Calculated properties

orthorhombic tridymite (SiO2) (C222_1, orthorhombic), under uniaxial strain of +4.5% in the [010] direction, other dimensions fixed by MACE-MPA-0 (machine-learned potential) -> energy difference ΔE with respect to the unstrained lattice 7.422 meV atom⁻¹, stress along the uniaxial loading direction (positive for tension) 3.363 GPa
Nb4C3Si MAX phase, +3.6% shear deformation between [0001] and [1-100] by PET-OMAD-S (machine-learned potential) -> energy difference ΔE with respect to the unstrained lattice 8.643 meV atom⁻¹, shearing stress (τ) 6.224 GPa
ZrO2 (P42/nmc), +0.5% uniaxial strain along [001] by rigid-ion Morse (force field) (remark: doubtful) -> energy difference ΔE with respect to the unstrained lattice 0.515 meV atom⁻¹, stress along the uniaxial loading direction (positive for tension) 3.082 GPa
In2GeHfO7 (Cm, monoclinic), under biaxial strain of -1.5% in the (001) plane by DFT-PBE -> energy difference ΔE with respect to the unstrained lattice 3.830 meV atom⁻¹, mean biaxial stress (tension positive) -2.823 GPa
Cd2SeS (Pmn2_1, orthorhombic), +1.5% biaxial strain parallel to (001), zero out-of-plane strain by MACE-MPA-0 (machine-learned potential) -> energy difference ΔE with respect to the unstrained lattice 3.574 meV atom⁻¹, mean biaxial stress (tension positive) 1.311 GPa
InScN2 (C2/m, monoclinic), uniaxial strain ∥ [001]: -0.8% by DFT-PBE -> energy difference ΔE with respect to the unstrained lattice 0.703 meV atom⁻¹, stress along the uniaxial loading direction (positive for tension) -2.133 GPa
Ga4TeSe3 (P3m1, trigonal), uniaxial strain ∥ [11-20]: +2.4% by vdW-DF-cx -> energy difference ΔE with respect to the unstrained lattice 3.656 meV atom⁻¹, stress along the uniaxial loading direction (positive for tension) 1.625 GPa
In2Ga2AlSb5 (Imm2), -1.5% biaxial strain in the (001) plane by SevenNet-l3i5 (machine-learned potential) -> energy difference ΔE with respect to the unstrained lattice 2.303 meV atom⁻¹, mean biaxial stress (tension positive) -0.761 GPa
GaIn3Se4 (I422, tetragonal), +2.4% biaxial strain parallel to (110), zero out-of-plane strain by DFT-PBE -> energy difference ΔE with respect to the unstrained lattice 6.104 meV atom⁻¹, mean biaxial stress (tension positive) 1.369 GPa
SnGe2Si3N8 (C2/m, monoclinic), under uniaxial strain of +3.6% in the [100] direction, other dimensions fixed by DFT (LDA) -> energy difference ΔE with respect to the unstrained lattice 19.13 meV atom⁻¹, stress along the uniaxial loading direction (positive for tension) 17.05 GPa
SnSb2Se2Te2 (R-3m, rhombohedral), under biaxial strain of +1.6% in the (0001) plane by PET-OMat-S (machine-learned potential) -> energy difference ΔE with respect to the unstrained lattice 2.010 meV atom⁻¹, mean biaxial stress (tension positive) 0.555 GPa
TiZr2SiO8 (Cmmm, orthorhombic), uniaxial strain ∥ [100]: -1% by MACE-MPA-0 (machine-learned potential) -> energy difference ΔE with respect to the unstrained lattice 1.092 meV atom⁻¹, stress along the uniaxial loading direction (positive for tension) -3.116 GPa
GaInAg2Te4 (Fmm2, orthorhombic), under uniaxial strain of +3.6% in the [010] direction, other dimensions fixed by PET-OMAD-S (machine-learned potential) -> energy difference ΔE with respect to the unstrained lattice 8.652 meV atom⁻¹, stress along the uniaxial loading direction (positive for tension) 2.330 GPa
TaScB2 (Pmn2_1, orthorhombic), uniaxial strain ∥ [010]: -0.75% by PET-MAD-S 1.6 (machine-learned potential) -> energy difference ΔE with respect to the unstrained lattice 0.699 meV atom⁻¹, stress along the uniaxial loading direction (positive for tension) -2.530 GPa
SnSiGe2 (P-4m2, tetragonal), uniaxial strain ∥ [001]: +1.2% by DFT-PBEsol -> energy difference ΔE with respect to the unstrained lattice 0.701 meV atom⁻¹, stress along the uniaxial loading direction (positive for tension) 0.720 GPa
TiAl3-type Pd3V, +2.4% biaxial strain parallel to (001), zero out-of-plane strain by PET-OMat-S (machine-learned potential) -> energy difference ΔE with respect to the unstrained lattice 17.35 meV atom⁻¹, mean biaxial stress (tension positive) 7.128 GPa
CaCl2 (Fm-3m, cubic), under biaxial strain of +3% in the (001) plane by DFT-PBEsol -> energy difference ΔE with respect to the unstrained lattice 13.49 meV atom⁻¹, mean biaxial stress (tension positive) 2.830 GPa
PtTi3Si4 (Pm, monoclinic), uniaxial strain ∥ [010]: +0.5% by PET-OMat-S (machine-learned potential) -> energy difference ΔE with respect to the unstrained lattice 0.152 meV atom⁻¹, stress along the uniaxial loading direction (positive for tension) 0.646 GPa
Hf2CN (R-3m, rhombohedral), uniaxial strain ∥ [0001]: +1% by CHGNet 0.3.0 (machine-learned potential) -> energy difference ΔE with respect to the unstrained lattice 1.115 meV atom⁻¹, stress along the uniaxial loading direction (positive for tension) 2.523 GPa
Al2GaIn2N5 (R3m, rhombohedral), under biaxial strain of +1.2% in the (0001) plane by DFT-PBEsol -> energy difference ΔE with respect to the unstrained lattice 3.706 meV atom⁻¹, mean biaxial stress (tension positive) 4.023 GPa
AlScIn2N4 (Pm, monoclinic), +3% biaxial strain parallel to (100), zero out-of-plane strain by PET-OMAD-S (machine-learned potential) -> energy difference ΔE with respect to the unstrained lattice 25.35 meV atom⁻¹, mean biaxial stress (tension positive) 9.161 GPa
Mg2AsI (R3m, rhombohedral), under biaxial strain of +1.5% in the (0001) plane by PBE+D3(BJ) -> energy difference ΔE with respect to the unstrained lattice 3.518 meV atom⁻¹, mean biaxial stress (tension positive) 1.193 GPa
Na2SiO3 (Cmc2_1, orthorhombic), +2% biaxial strain parallel to (010), zero out-of-plane strain by PET-OMAD-S (machine-learned potential) -> energy difference ΔE with respect to the unstrained lattice 4.562 meV atom⁻¹, mean biaxial stress (tension positive) 2.676 GPa
InMg5 (P-62m, hexagonal), uniaxial strain ∥ [0001]: -0.75% by DFT-PBE -> energy difference ΔE with respect to the unstrained lattice 0.013 meV atom⁻¹, stress along the uniaxial loading direction (positive for tension) -0.296 GPa